Si0.5Ge0.5(100), with OH on each dimer's Si and H on its Ge, on alternate sides of the row, etch step (*Ge)(*GeH)(*Si)Si(OH) + H2O(g) → (*Ge)(*Si)Si(OH)2 + *GeH2 (H2O breaking the Si-Ge dimer bond), at the Si that starts bonded to O at 1.66, Si at 2.36, Ge at 2.40 and Ge at 2.46 Å, whose 2.46 Å bond breaks, 1.22 nm² cell by transition-state theory on HSE06-D3(BJ)//r2SCAN+rVV10 (remark: r2SCAN+rVV10 missed its lab check on barriers; one random arrangement of the alloy) -> log10 of the rate of passage through the TS in s⁻¹ per free site from the gas-phase reactant at 1 Torr and 25 °C -11.5, log10 of the rate of passage through the TS in s⁻¹ per free site from the gas-phase reactant at 1 Torr and 250 °C -5.5, log10 of the rate of passage through the TS in s⁻¹ per free site from the gas-phase reactant at 1 Torr and 600 °C -2.2, log₁₀[k(25 °C)/s⁻¹] for reaction from the adsorbed complex -11.1, log₁₀[k(250 °C)/s⁻¹] for reaction from the adsorbed complex -1.2, log₁₀[k(600 °C)/s⁻¹] for reaction from the adsorbed complex 4.1
Si(111) with a monolayer of H (one on each outermost Si atom), etch step (*Si)2Si(OH)2 + H2O(g) → (*Si)Si(OH)3 + *SiH (H2O breaking the Si-Si back bond; once the site has reacted with 1 H2O), in-plane cell area of 1.15 nm² by transition-state theory on HSE06-D3(BJ)//r2SCAN+rVV10 with a ωB97M-V cluster correction (remark: r2SCAN+rVV10 missed its lab check on barriers) -> log10 of the rate of passage through the TS in s⁻¹ per free site from the gas-phase reactant at 1 Torr and 25 °C -14.1, log10 of the rate of passage through the TS in s⁻¹ per free site from the gas-phase reactant at 1 Torr and 250 °C -7.6, log10 of the rate of passage through the TS in s⁻¹ per free site from the gas-phase reactant at 1 Torr and 600 °C -4.0, log₁₀[k(25 °C)/s⁻¹] for reaction from the adsorbed complex -10.1, log₁₀[k(250 °C)/s⁻¹] for reaction from the adsorbed complex -1.0, log₁₀[k(600 °C)/s⁻¹] for reaction from the adsorbed complex 3.9
amorphous SiO₂ slab terminated with OH at an areal density of 4.1 nm⁻², etch step (*O)2Si(OH)2 + H2O(g) → (*O)Si(OH)3 + *OH (H2O breaking the Si-O back bond; once the site has reacted with 1 H2O), reacting Si initially has O nearest neighbors at 1.62, 1.63, 1.63 and 1.64 Å and loses its bond to the one at 1.63 Å, 1.45 nm² cell by transition-state theory on HSE06-D3(BJ)//r2SCAN+rVV10 (remark: r2SCAN+rVV10 missed its lab check on barriers; a higher saddle may lie on the way; one patch of a glass that a learned potential made; one site of one small amorphous model; the surface is metastable, as it has a lower form) -> log10 of the rate of passage through the TS in s⁻¹ per free site from the gas-phase reactant at 1 Torr and 250 °C -8.8, log10 of the rate of passage through the TS in s⁻¹ per free site from the gas-phase reactant at 1 Torr and 600 °C -4.5, log₁₀[k(25 °C)/s⁻¹] for reaction from the adsorbed complex -16.9, log₁₀[k(250 °C)/s⁻¹] for reaction from the adsorbed complex -4.3, log₁₀[k(600 °C)/s⁻¹] for reaction from the adsorbed complex 2.3
clean m-HfO₂(1̄11), etch step CH3Cl(g) → CH3 (on 1 O) + Cl (on 1 Hf) (CH3Cl breaking its C-Cl bond), cell area 1.31 nm² by transition-state theory on rev-vdW-DF2//r2SCAN+rVV10 (remark: not checked against measurements) -> lg(r/s⁻¹) per free surface site at 25 °C, starting from the gas at a pressure of 1 Torr -9.3, lg(r/s⁻¹) per free surface site at 250 °C, starting from the gas at a pressure of 1 Torr -4.7, lg(r/s⁻¹) per free surface site at 600 °C, starting from the gas at a pressure of 1 Torr -2.0, log10 of the rate coefficient in s⁻¹ for crossing the activation barrier from the adsorbed state, 25 °C -8.3, log10 of the rate coefficient in s⁻¹ for crossing the activation barrier from the adsorbed state, 250 °C 0.7, log10 of the rate coefficient in s⁻¹ for crossing the activation barrier from the adsorbed state, 600 °C 5.5
β-Si3N4(0001) with 6.0 NH2 and 6.0 NH per nm², reaction N-SiH2(NEt2)* + NH3 → N-SiH2(NH2)* + HNEt2 (co-reactant's ligand exchange; following N-H* + SiH2(NEt2)2 → N-SiH2(NEt2)* + HNEt2; the grafted Si is bonded to one NH of the surface), 1.50 nm² cell by transition-state theory on RPBE//r2SCAN+rVV10 (remark: r2SCAN+rVV10 missed its lab check on barriers) -> log rate (base 10, s⁻¹ per free site) with the gas at 1 Torr as the initial state, at 100 °C -16.3, log rate (base 10, s⁻¹ per free site) with the gas at 1 Torr as the initial state, at 200 °C -12.5, log rate (base 10, s⁻¹ per free site) with the gas at 1 Torr as the initial state, at 300 °C -10.0, log rate (base 10, s⁻¹ per free site) with the gas at 1 Torr as the initial state, at 400 °C -8.3
clean Al₀.₅Ga₀.₅As(110) surface, reaction PH3(g) → PH2* + H* (dissociative adsorption; PH2 goes to the Ga atom and H to the As atom) at two bonded surface atoms (bare Ga and bare As), surface supercell of 1.36 nm² by transition-state theory on r2SCAN+rVV10 (remark: this method missed its lab check on barriers; one random arrangement of the alloy) -> log rate (base 10, s⁻¹ per free site) with the gas at 1 Torr as the initial state, at 400 °C -1.8, log rate (base 10, s⁻¹ per free site) with the gas at 1 Torr as the initial state, at 550 °C -1.0, log rate (base 10, s⁻¹ per free site) with the gas at 1 Torr as the initial state, at 700 °C -0.4, lg(k/s⁻¹), adsorbed state → TS, at 400 °C 2.7, lg(k/s⁻¹), adsorbed state → TS, at 550 °C 4.4, lg(k/s⁻¹), adsorbed state → TS, at 700 °C 5.7
otherwise hydrogen-covered (0001̄) face of 4H-SiC with bilayer steps, reaction SiCl3CH3(g) → SiCl2CH3* + Cl* (dissociative adsorption; SiCl2CH3 goes to the C atom and Cl to the Si atom) at an atom of a step's edge and the lower terrace's nearest (bare Si and bare C), surface supercell of 2.62 nm² by transition-state theory on r2SCAN+rVV10 (remark: this method missed its lab check on barriers) -> log rate (base 10, s⁻¹ per free site) with the gas at 1 Torr as the initial state, at 1100 °C 0.0, log rate (base 10, s⁻¹ per free site) with the gas at 1 Torr as the initial state, at 1350 °C 0.2, log rate (base 10, s⁻¹ per free site) with the gas at 1 Torr as the initial state, at 1600 °C 0.3, lg(k/s⁻¹), adsorbed state → TS, at 1100 °C 9.4, lg(k/s⁻¹), adsorbed state → TS, at 1350 °C 9.7, lg(k/s⁻¹), adsorbed state → TS, at 1600 °C 10.0
H-covered Ge(001)-2×1, reaction Ge2H6(g) + H* → GeH3* + GeH4(g) (exchange with a surface group; the molecule's Ge atom gives one of its own H atoms to the leaving group, and takes the surface's) at a surface Ge atom, surface supercell of 2.56 nm² by transition-state theory on ωB97M-V//r2SCAN+rVV10 with a CCSD(T) cluster correction (remark: not checked against measurements) -> log rate (base 10, s⁻¹ per free site) with the gas at 1 Torr as the initial state, at 300 °C -8.7, log rate (base 10, s⁻¹ per free site) with the gas at 1 Torr as the initial state, at 400 °C -6.9, log rate (base 10, s⁻¹ per free site) with the gas at 1 Torr as the initial state, at 500 °C -5.6, lg(k/s⁻¹), adsorbed state → TS, at 300 °C -1.8, lg(k/s⁻¹), adsorbed state → TS, at 400 °C 0.5, lg(k/s⁻¹), adsorbed state → TS, at 500 °C 2.3
H-passivated GaN(0001), reaction InCH3(g) + H* → InH(CH3)* (insertion in a surface bond) at a surface Ga atom, θ(H) = 3/4, in-plane cell area 1.05 nm² by transition-state theory on RPBE//r2SCAN+rVV10 (remark: not checked against measurements) -> log rate (base 10, s⁻¹ per free site) with the gas at 1 Torr as the initial state, at 700 °C 0.8, log rate (base 10, s⁻¹ per free site) with the gas at 1 Torr as the initial state, at 900 °C 1.1, log rate (base 10, s⁻¹ per free site) with the gas at 1 Torr as the initial state, at 1100 °C 1.4, lg(k/s⁻¹), adsorbed state → TS, at 700 °C 5.0, lg(k/s⁻¹), adsorbed state → TS, at 900 °C 6.4, lg(k/s⁻¹), adsorbed state → TS, at 1100 °C 7.4
H-terminated InP(001)-(2×2), reaction Zn(C2H5)2(g) + H* → ZnC2H5* + C2H6(g) (exchange with a surface group; the molecule's C atom bonds to the surface group's H atom, and the rest of the molecule stays on the surface) at a surface P atom, one H per dimer, 1.39 nm² cell by transition-state theory on RPBE//r2SCAN+rVV10 (remark: not checked against measurements) -> log rate (base 10, s⁻¹ per free site) with the gas at 1 Torr as the initial state, at 400 °C -8.1, log rate (base 10, s⁻¹ per free site) with the gas at 1 Torr as the initial state, at 550 °C -6.4, log rate (base 10, s⁻¹ per free site) with the gas at 1 Torr as the initial state, at 700 °C -5.2